DFT results

## low-density amorphous InGaZnO4 (5.53 g/cm³), Zn atom (neighbours O at 1.96, 1.97, 2.04 and 2.05 Å; nearest metal In at 3.13 Å; 5.34 Å from the defect) at an O vacancy holding one H (charge 0; as H on metal; the missing O was bonded to 2 In and 1 Ga; nearest metals In at 1.7 Å, In at 2.1 Å, Ga at 2.9 Å, Zn at 3.0 Å and Ga at 3.1 Å)
HSE06 on r2SCAN geometries results
remark: not checked against measurements; a learned potential made the glass; it may ionize in a larger cell; the isotropic part lacks core polarization; this form is never the stable one in HSE06
contact hyperfine coupling to the Zn-67 nucleus: 14.8 MHz
⁶⁷Zn hyperfine tensor eigenvalue closest to zero: 14.0 MHz
principal ⁶⁷Zn hyperfine coupling constant of intermediate magnitude: 14.2 MHz
largest-magnitude principal value of the ⁶⁷Zn hyperfine tensor: 16.2 MHz